Simulation summary

compound; case; functional; remark; result
c-BN; Si atom occupying a B lattice site paired with a C atom occupying a B lattice site, in the q = 0 charge state; DFT-r2SCAN; such values missed their lab check; initial-state N 1s binding-energy shift from the perfect crystal (one atom 5.5 Å from the defect's centre) -0.39 eV
AlN; S atom occupying a N lattice site paired with a Li atom occupying an Al lattice site, in the q = -1 charge state; DFT-r2SCAN; such values missed their lab check; "initial-state N 1s binding-energy shift from the perfect crystal (mean over 2 atoms 2.4 Å from the defect's centre, the lower in value of 2 sorts there) -1.67 eV; initial-state N 1s binding-energy shift from the perfect crystal (one atom 2.4 Å from the defect's centre, the higher in value of 2 sorts there) -1.52 eV; initial-state N 1s binding-energy shift from the perfect crystal (one atom 3.0 Å from the defect's centre) -0.53 eV"